reaction Hf(CpH)* → Hf* + CpH* on Hf/N-terminated HfN(100) / harmonic transition-state theory on optB88-vdW//rev-vdW-DF2 (remark: the same calculation in rev-vdW-DF2 missed its lab check on barriers; DFT didn't follow the whole path) / log10 kf(200 °C) in s⁻¹ -10.7 / log10 kf(300 °C) in s⁻¹ -6.8 / log10 kf(400 °C) in s⁻¹ -4.0 / log10 of the reverse rate constant in s⁻¹ at 300 °C, per site at unit coverages 1.3
the reaction MoCp2Cl2* → MoCp2Cl* + Cl* on Mo(110) / harmonic transition-state theory on rev-vdW-DF2 (remark: this method missed its lab check on barriers; it probably has a faster way to split; further bonds break past the saddle) / log10 kf(200 °C) in s⁻¹ 9.8 / log10 kf(300 °C) in s⁻¹ 10.3 / log10 kf(400 °C) in s⁻¹ 10.6 / log10 of the fraction of gas-phase collisions with the surface that lead to reaction at 300 °C 0.0
reaction AlBr* → Al* + Br* on Al-terminated D023-ZrAl3(110) / harmonic transition-state theory on optB88-vdW//rev-vdW-DF2 (remark: the same calculation in rev-vdW-DF2 missed its lab check on barriers) / log10 kf(200 °C) in s⁻¹ 10.0 / log10 kf(300 °C) in s⁻¹ 10.4 / log10 kf(400 °C) in s⁻¹ 10.7 / log10 of the reverse rate constant in s⁻¹ at 300 °C, per site at unit coverages 7.2 / log10 of the fraction of gas-phase collisions with the surface that lead to reaction at 300 °C 0.0
the reaction N2H4* → 2 NH2* on Rh(111) precovered with 3.0 PF3 per nm², 1.01 nm² cell / harmonic transition-state theory on RPBE//rev-vdW-DF2 / log10 kf(200 °C) in s⁻¹ 9.1 / log10 kf(300 °C) in s⁻¹ 9.9 / log10 kf(400 °C) in s⁻¹ 10.5 / log10 of the reverse rate constant in s⁻¹ at 300 °C, per site at unit coverages -0.6
the reaction SiH3N(CH3)2* → N(CH3)2* + SiH3* on Si-terminated NbSi2(10-12) precovered with 9.1 Cl per nm², 1.53 nm² cell / harmonic transition-state theory on RPBE//rev-vdW-DF2 (remark: the surface itself rearranges; an adsorbed state may be short-lived; the layer has a lower arrangement that the search missed; the layer rearranges into a higher form than its reference, and a lower one may exist; the search may have missed a lower arrangement of the layer; may include a further rebuilding of the surface; may be too fast, as any rise to the separated fragments isn't counted; the reactant is unbound in this method, so this means little) / log10 kf(200 °C) in s⁻¹ -12.0 / log10 kf(300 °C) in s⁻¹ -8.2 / log10 kf(400 °C) in s⁻¹ -5.6
reaction Co(tmeda)* → Co* + tmeda* on Si-terminated CoSi2(111) precovered with 2.7 Co per nm², 1.12 nm² cell, tmeda: tetramethylethylenediamine / harmonic transition-state theory on r2SCAN+rVV10//rev-vdW-DF2 (remark: the same calculation in rev-vdW-DF2 missed its lab check on clean surfaces' barriers; may include the slab's own magnetism; the barrier may be far too high, as the path may not begin at the reactant's lowest pose; the barrier may be far too high, as the top wasn't joined to the reactant; no saddle, as the path falls straight to the products) / log10 kf(200 °C) in s⁻¹ 2.0 / log10 kf(300 °C) in s⁻¹ 4.0 / log10 kf(400 °C) in s⁻¹ 5.4 / log10 of the reverse rate constant in s⁻¹ at 300 °C, per site at unit coverages 4.2
the reaction CHC* → C2* + H* on Sc/Si-terminated ScSi(010) (axes c < a < b) / harmonic transition-state theory on rev-vdW-DF2 (remark: this method missed its lab check on barriers) / log10 kf(200 °C) in s⁻¹ 5.2 / log10 kf(300 °C) in s⁻¹ 6.5 / log10 kf(400 °C) in s⁻¹ 7.5 / log10 of the reverse rate constant in s⁻¹ at 300 °C, per site at unit coverages 4.3
reaction Ir(MeCp)(cod)* → Ir(cyclo[CCH2CH2CHCHCH2CH2CH])(MeCp)* + H* on Ir(111) precovered with 5.0 O per nm², 1.61 nm² cell, cod: 1,5-cyclooctadiene / harmonic transition-state theory on RPBE//rev-vdW-DF2 (remark: the reactant is unbound in this method, so this means little) / log10 kf(200 °C) in s⁻¹ 0.5 / log10 kf(300 °C) in s⁻¹ 2.7 / log10 kf(400 °C) in s⁻¹ 4.3
Si₂Cl₆(ads) → SiCl₂SiCl₃(ads) + Cl(ads) on iPr-amd-precovered (1.3 nm⁻²) Ni/Si-terminated NiSi(111), 1.54 nm² cell, iPr-amd: N,N'-diisopropylacetamidinate / harmonic transition-state theory on RPBE//rev-vdW-DF2 (remark: may be too fast, as any rise to the separated fragments isn't counted; the reactant is unbound in this method, so this means little) / log10 kf(200 °C) in s⁻¹ 5.5 / log10 kf(300 °C) in s⁻¹ 6.9 / log10 kf(400 °C) in s⁻¹ 7.9
MoO₂Br₂* dissociation into MoO₂Br* and Br* on Si-terminated Mo₃Si(110) with 7.4 preadsorbed Cl atoms per nm², A = 1.35 nm² / harmonic transition-state theory on r2SCAN+rVV10//rev-vdW-DF2 (remark: the same calculation in rev-vdW-DF2 missed its lab check on clean surfaces' barriers; the layer rearranges into a higher form than its reference, and a lower one may exist; the barrier may be far too high, as the top wasn't joined to the reactant; no saddle, as the path falls straight to the products; may be too fast, as any rise to the separated fragments isn't counted) / log10 kf(200 °C) in s⁻¹ 4.4 / log10 kf(300 °C) in s⁻¹ 5.6 / log10 kf(400 °C) in s⁻¹ 6.5 / log10 of the reactive uptake coefficient at 300 °C, excluding site blocking by the layer -0.2
the reaction CH2NH2* → CH2* + NH2* on Al/Cu-terminated η2-CuAl(001) (axes b < c < a) / harmonic transition-state theory on RPBE//rev-vdW-DF2 / log10 kf(200 °C) in s⁻¹ -0.3 / log10 kf(300 °C) in s⁻¹ 2.4 / log10 kf(400 °C) in s⁻¹ 4.4 / log10 of the reverse rate constant in s⁻¹ at 300 °C, per site at unit coverages -2.3
reaction Ru(EtCp)2* → Ru(cyclo[C(CHCH3)CHCHCHCH])(EtCp)* + H* on Al-terminated RuAl(100) precovered with 4.3 C2H5 per nm², A = 1.61 nm² / harmonic transition-state theory on rev-vdW-DF2 (remark: this method missed its lab check on clean surfaces' barriers; may be too fast, as any rise to the separated fragments isn't counted) / log10 kf(200 °C) in s⁻¹ -3.8 / log10 kf(300 °C) in s⁻¹ -1.0 / log10 kf(400 °C) in s⁻¹ 1.0 / log10 of the reactive uptake coefficient at 300 °C, excluding site blocking by the layer -14.3